First-principles data

At the r2SCAN meta-GGA level, interstitial oxygen near the interface between amorphous Al2O3 and the underlying amorphous InGa3Zn2O8 (charge-dependent bonding (0: 1 Al + 1 O, -2: 3 Al), 5.4 Å within a-Al2O3 from interface 1) (remark: one site in one model; shallow levels aren't counted) shows a stable charge state at the VBM of amorphous InGa3Zn2O8 of 0.00 e and a stable charge state with the Fermi level at the conduction band minimum of a-InGa3Zn2O8 of -2 e.
At the HISS level, oxygen vacancy with incorporated nitrogen near the interface between amorphous HfO2 and the amorphous InGa3Zn2O8 beneath it (within non-crystalline HfO2, 0.1 Å from interface no. 2) (remark: one site in one model; shallow levels aren't counted; the passivant doesn't stay bonded at the defect; the defect moves or rebonds away from this site; includes a wider rearrangement of the stack; a more oxidized form may be more stable; its depth differs with its charge) shows a stable charge state at the VBM of amorphous InGa3Zn2O8 of 5 e.